We ran DFT (r2SCAN) on BiB3S6 in P1 and found that its bulk modulus B_0 is 46 GPa.
When Al2ZrSc in Pmma is calculated with DFT (r2SCAN), the absorptive part of the interband relative permittivity at 3 eV is 14 and the absorptive part of the interband relative permittivity at 5 eV is 8.6.
When K2Pu2ZrSe6 in C2/m is calculated with r²SCAN+rVV10, the volume per atom is 30.8 A^3/atom.
When Al3AuLa3 in C2/m is calculated with DFT (r2SCAN), the worst-axis ρ_0λ is 43.3 ×10⁻¹⁶ Ω m².
We ran r²SCAN+rVV10 on Cu3GeTe4 in Pmn21 and found that its Cu-3d N(E_F) per eV per Cu atom is 0.25, its Ge-4s N(E_F) per eV per Ge atom is 0.008, its Ge-4p N(E_F) per eV per Ge atom is 0.069, its Te-5s N(E_F) per eV per Te atom is 0.007 and its Te-5p N(E_F) per eV per Te atom is 0.44.
When PtSr2Ba in Cmcm is calculated with r²SCAN+rVV10, the rigidity modulus is 10.1 GPa, the modulus of elasticity is 25.8 GPa, the Poisson's ratio (μ) is 0.28, the density is 5.34 g cm⁻³, the bulk modulus is 18.8 GPa and the universal anisotropy index (5G_V/G_R + K_V/K_R − 6) is 0.44.
We ran DFT (r2SCAN) on GaPt3Y2Si4 in P-4m2 and found that its Pt–Si nearest-neighbor distance is 2.37 angstrom, its Ga–Si nearest-neighbor distance is 2.51 angstrom and its Y–Si nearest-neighbor distance is 3.12 angstrom.
We ran r²SCAN+rVV10 on ZrAgKSe3 in P2_1/m and found that its electron effective mass m* is 0.74 mₑ.